Calculated properties

With vdW-DF, we obtain for Ge2 Si2 Ta1 Ti1 (F222, No. 22) a V/N of 16 Å3/atom.
Calculations on Al1 Ga5 N6 (R3, No. 146) (+1.6% [0001] uniaxial strain, lateral dimensions fixed) with PBE yield a mean NN distance of 1.949 Å, a shortest bond length from Al to its first coordination sphere of 1.914 Å and a longest Al–X distance (X = first-shell neighbor) of 1.938 Å.
With PBEsol, we obtain for ThCr2Si2-type BaRu2As2 (I4/mmm) a V/N of 21 Å3/atom.
Calculations on Zr3Hf2O10 (C2/m) (on the lattice of Zr3Ti2O10) with PBEsol yield an electron effective mass m* of 0.75 m₀.
Calculations on Pd1 Pt1 V6 (P4/mmm, No. 123) with LDA yield a DOS within ~0.2 eV of EF of 1.284 states/eV per atom.
Calculations on RbBiO2 (R-3m) with r2SCAN yield a V/N of 19 Å3/atom.
With LDA, we obtain for antifluorite sodium sulphide (Fm-3m, No. 225) (+1.6% (001) biaxial strain, out-of-plane dimension fixed) a total energy per atom referenced to zero strain of 2.668 meV/atom and a mean in-plane stress σ∥ (positive = tensile) of 1.199 GPa.
With MACE-MPA-0 (machine-learned potential), we obtain for ordered MnP0.5As0.5 (Pmn2_1, No. 31) ((001) biaxial strain, ε = -3%) a total energy per atom referenced to zero strain of 17.38 meV/atom and a mean in-plane stress σ∥ (positive = tensile) of -7.683 GPa.